Calculated properties

HSEsol predicts that the (10-10) face of GaHf2Mn3 (space group No. 194) (8.5 Å film) has a total magnetic moment per atom of 1.69 Bohr magnetons per atom.
HSE06 gives the (001) surface of Rh2Ni3 (space group Immm) (6.4 Å film) a total magnetic moment per atom of 1.15 Bohr magnetons per atom.
r2SCAN gives the (110) surface of MgNbCo2 (space group Fm-3m) (10.6 Å film) a total magnetic moment per atom of 0.37 Bohr magnetons per atom.
PBEsol gives the (001) face of CoCu2 (space group No. 139) (16.5 Å film) a total magnetic moment per atom of 0.54 Bohr magnetons per atom.
LDA gives the (110) face of FeLiPtTi (space group No. 216) (8.3 Å film) a total magnetic moment per atom of 0.29 Bohr magnetons per atom.
PBEsol gives the (111) face of L12 Pd3V (4.4 Å film) a total magnetic moment per atom of 0.00 Bohr magnetons per atom.
r2SCAN predicts that the (110) face of AlMnPtTi (space group No. 216) (8.5 Å film) (remark: doubtful) has a total magnetic moment per atom of 0.50 Bohr magnetons per atom.
optB88-vdW predicts that the (110) surface of Fe3Al2B2 (space group Cmmm) (14.2 Å film) has a total magnetic moment per atom of 0.37 Bohr magnetons per atom.
PBEsol gives the (100) face of Fe8Zn (space group No. 139) (8.4 Å film) a total magnetic moment per atom of 2.13 Bohr magnetons per atom.
r²SCAN+SOC predicts that Zr2TiGa2 (space group P4/mbm) has a total magnetic moment per atom of 0.44 Bohr magnetons per atom.
HISS gives the (001) surface of FePt2 (space group I41/amd) (23.0 Å film) a total magnetic moment per atom of 1.31 Bohr magnetons per atom.
HSE06 gives the (100) surface of CoCu3Al5 (space group I-4m2) (6.0 Å film) a total magnetic moment per atom of 0.10 Bohr magnetons per atom.